Task: estimate the LDA result for the (11-20) surface of Na3LiS4 in P-6m2 (8.6 Å film).
Answer: electron affinity 2.98 eV

Task: estimate the AM05 result for the (010) surface of WMoGeSi3 in Amm2 (6.8 Å film) (remark: doubtful: it includes the strain energy of another functional's geometry).
Answer: surface energy 2.42 J/m²

Q: What does rev-vdW-DF2 give for tetragonal MgSn3O4 in I4mm?
A: The calculated band gap is 1.48 eV.

Q: What does GGA-PBE give for the (010) orthorhombic FeCoB surface in Ima2 (7.6-Å-thick slab)?
A: The net magnetic moment is 1.11 μB per atom.

Task: estimate the r²SCAN result for the (0001) α-quartz silica surface (12.7-Å-thick slab).
Answer: ionization potential 8.70 eV
In experiments on SiO2 (amorphous), the ionisation energy is 9.4 eV.

Q: What does PET-OMAD-S (machine-learned potential) give for the (001) orthorhombic Ta2NbC3 surface in Immm (4.8-Å-thick slab)?
A: The surface energy is 3.64 J/m².

Q: What does GGA-PBEsol give for C14 ZrMn2?
A: The density of states within about 0.4 eV of the Fermi level is 1.304 states/eV per atom, the spin polarisation near the Fermi level is 11.18 % and the largest spin moment on one atom is 0.861 μB.

Q: What does PBE0@PBE give for the (110) chalcopyrite zinc germanium phosphide surface in I-42d (7.7-Å-thick slab)?
A: The calculated band gap is 1.98 eV.
Experimentally, bulk ZnGeP2 (chalcopyrite, I-42d) has a band gap of 2.2 eV (0 K, direct).

Q: What does r2SCAN+rVV10 give for an ultrathin sheet of 3R-molybdenum disulfide (number of layers: 3) (remark: doubtful)?
A: The electron affinity is 4.44 eV.
In experiments on MoS2 (P63/mmc), the electron affinity is 4 eV.

Task: estimate the GGA-PBEsol result for an ultrathin sheet of Hf2ZrTiS8.
Answer: lattice constant a 3.556 Å, lattice constant b 12.29 Å and height between the outermost atoms 2.966 Å

Task: estimate the GGA-PBEsol result for tetragonal Cr4Fe3RuN2 in I4/mmm (remark: doubtful).
Answer: formation energy -0.19 eV per atom

Q: What does GGA-PBE give for a neutral Mn monovacancy in B2 MnZn (32-site supercell, μ_Zn at the Zn-rich limit)?
A: The formation energy is 0.50 eV.

Q: What does GGA-PBE give for the (111) antifluorite rubidium selenide surface in Fm-3m (4.6-Å-thick slab)?
A: The electron affinity is 1.37 eV.

Task: estimate the r2SCAN+D3(BJ) result for rhombohedral antimony trisulfide in R-3m.
Answer: lattice constant a 3.882 Å, lattice constant c 27.77 Å, density 4.670 g/cm³, mean distance to the nearest neighbour 2.701 Å and mean spacing of the layers 9.257 Å
In the lab, Sb2S3 (Pnma) shows a density of 4.6 g/cm³ (293 K).

Q: What does GGA-PBE give for a neutral N monovacancy (next to 6 Zr) in trigonal TiZr2N3 in P-3m1 (24 atoms per supercell)?
A: The density of states within about 0.4 eV of the Fermi level is 0.406 states/eV per atom.

Task: estimate the PET-OMAD-S (machine-learned potential) result for the (110) tetragonal Nb2CN surface in P4/mmm (6.6-Å-thick slab).
Answer: surface energy 1.23 J/m²